When W7Cr6 (R-3m) is calculated with PBEsol (remark: without LO-TO splitting), the maximum zone-center phonon frequency (no LO-TO splitting) is 387 cm-1.

We ran PBEsol on TiNbMoCo (Imm2) (remark: without LO-TO splitting) and found that its maximum zone-center phonon frequency (no LO-TO splitting) is 284 cm-1.

When AgNbZr2 (P4/mmm) is calculated with PBEsol (remark: without LO-TO splitting), the maximum zone-center phonon frequency (no LO-TO splitting) is 203 cm-1.

We ran PET-MAD-S 1.6+D3(BJ) (machine-learned potential) on ordered K0.2Na0.8I (I4/mmm) (remark: without LO-TO splitting) and found that its maximum zone-center phonon frequency (no LO-TO splitting) is 172 cm-1.

When Ga4Cr2Sc (I4/mmm) is calculated with PBEsol (remark: without LO-TO splitting), the maximum zone-center phonon frequency (no LO-TO splitting) is 294 cm-1.

We ran MACE-MPA-0 (machine-learned potential) on In3Ir2TiZr2 (Amm2) (remark: without LO-TO splitting) and found that its maximum zone-center phonon frequency (no LO-TO splitting) is 183 cm-1.

We ran MACE-MPA-0 (machine-learned potential) on Pd6Y2Sb3 (P-62m) (remark: without LO-TO splitting) and found that its maximum zone-center phonon frequency (no LO-TO splitting) is 200 cm-1.

When ZnCdMg2Se4 (Cm) is calculated with MACE-MPA-0 (machine-learned potential) (remark: without LO-TO splitting), the maximum zone-center phonon frequency (no LO-TO splitting) is 273 cm-1.

We ran PBEsol on SrCa2Au3 (P4/mmm) (remark: without LO-TO splitting) and found that its maximum zone-center phonon frequency (no LO-TO splitting) is 200 cm-1.

When SrNiCu2 (R-3m) is calculated with MACE-MPA-0 (machine-learned potential) (remark: without LO-TO splitting), the maximum zone-center phonon frequency (no LO-TO splitting) is 216 cm-1.

When BiRh2La2 (P4/mbm) is calculated with PBEsol (remark: without LO-TO splitting), the maximum zone-center phonon frequency (no LO-TO splitting) is 145 cm-1.

When AlGaS3 (Cmc21) is calculated with PET-OMat-S+D3(BJ) (machine-learned potential) (remark: without LO-TO splitting), the maximum zone-center phonon frequency (no LO-TO splitting) is 418 cm-1.

We ran EAM (force field) on NiPt2Mg (I4/mmm) (remark: doubtful: it relaxed to a cell whose proportions differ from the given one's by over 8%; without LO-TO splitting) and found that its maximum zone-center phonon frequency (no LO-TO splitting) is 416 cm-1.

When TaIr2 (Cmmm) is calculated with PBEsol (remark: without LO-TO splitting), the maximum zone-center phonon frequency (no LO-TO splitting) is 201 cm-1.

We ran MEAM (force field) on Ni7Pd5 (C2/m) (remark: without LO-TO splitting) and found that its maximum zone-center phonon frequency (no LO-TO splitting) is 252 cm-1.

When Al2Au3 (R-3m) is calculated with PBEsol (remark: without LO-TO splitting), the maximum zone-center phonon frequency (no LO-TO splitting) is 315 cm-1.

We ran PBEsol on Ni5Co4Fe4 (I4/m) (remark: without LO-TO splitting) and found that its maximum zone-center phonon frequency (no LO-TO splitting) is 283 cm-1.

When In4ZnCa (Cmcm) is calculated with PBEsol (remark: without LO-TO splitting), the maximum zone-center phonon frequency (no LO-TO splitting) is 167 cm-1.

We ran PET-OMat-S (machine-learned potential) on Au2ZnGa2 (P-3m1) (remark: without LO-TO splitting) and found that its maximum zone-center phonon frequency (no LO-TO splitting) is 176 cm-1.

When PtPd8 (I4/mmm) is calculated with PET-OMAD-S (machine-learned potential) (remark: without LO-TO splitting), the maximum zone-center phonon frequency (no LO-TO splitting) is 201 cm-1.

We ran PET-MAD-S 1.6 (machine-learned potential) on Sn2AgLa8 (C2/m) (remark: doubtful: it relaxed to a cell whose proportions differ from the given one's by over 8%; without LO-TO splitting) and found that its maximum zone-center phonon frequency (no LO-TO splitting) is 139 cm-1.

When Cu3Ni2Pt (Cm) is calculated with PBEsol (remark: without LO-TO splitting), the maximum zone-center phonon frequency (no LO-TO splitting) is 276 cm-1.

We ran PET-OMAD-S (machine-learned potential) on Au3Ba2 (R-3m) (remark: without LO-TO splitting) and found that its maximum zone-center phonon frequency (no LO-TO splitting) is 117 cm-1.

We ran SevenNet-l3i5 (machine-learned potential) on KGeF2Cl (P21/m) (remark: without LO-TO splitting) and found that its maximum zone-center phonon frequency (no LO-TO splitting) is 436 cm-1.

When Pt2Ta (I4/mmm) is calculated with PET-MAD-S 1.6 (machine-learned potential) (remark: without LO-TO splitting), the maximum zone-center phonon frequency (no LO-TO splitting) is 183 cm-1.

We ran PBEsol on Ta3Hf2Si4 (P21/c) (remark: without LO-TO splitting) and found that its maximum zone-center phonon frequency (no LO-TO splitting) is 468 cm-1.

When Zn4YCa (Immm) is calculated with PBEsol (remark: without LO-TO splitting), the maximum zone-center phonon frequency (no LO-TO splitting) is 213 cm-1.

When Zn5Ni4Ir (P4/mmm) is calculated with PET-OMat-S (machine-learned potential) (remark: without LO-TO splitting), the maximum zone-center phonon frequency (no LO-TO splitting) is 234 cm-1.

When SrPt2GaAl (I-4m2) is calculated with MACE-MPA-0 (machine-learned potential) (remark: without LO-TO splitting), the maximum zone-center phonon frequency (no LO-TO splitting) is 241 cm-1.

We ran PET-OMat-S (machine-learned potential) on Ag2MgTeSe4 (Imma) (remark: without LO-TO splitting) and found that its maximum zone-center phonon frequency (no LO-TO splitting) is 221 cm-1.

We ran PBEsol on NiMgSi (P4/nmm) (remark: without LO-TO splitting) and found that its maximum zone-center phonon frequency (no LO-TO splitting) is 354 cm-1.

When AlRuLa2O6 (R-3) is calculated with PBEsol (remark: without LO-TO splitting), the maximum zone-center phonon frequency (no LO-TO splitting) is 737 cm-1.